formula; space group; theory; mean electron effective mass [electron masses]
BaSrZrSnO6; Pmmm; r²SCAN; 0.40